Q: What does r2SCAN ΔSCF on r2SCAN+rVV10 geometries give for a surface W atom (bonded to H and 10 W, and to Si of the adsorbate; level with the adsorbate-free surface's top heavy atom; one of 2 alike) beside intact adsorbed SiH2I2 on clean W(110) (θ = 0.88 nm⁻²) (remark: its lab check passed, but had no case like this; at best metastable, as a reacted form is lower)?
A: The core-level W 4f7/2 binding energy (from the Fermi level, calibrated to one measured line) is 31.05 eV, the core-level W 4f7/2 binding-energy shift (relative to the substrate's own line) is -0.34 eV, the initial-state part of the W 4f7/2 shift (relative to the substrate's own line) is -0.26 eV and the final-state (screening) part of the W 4f7/2 shift (relative to the substrate's own line) is -0.08 eV.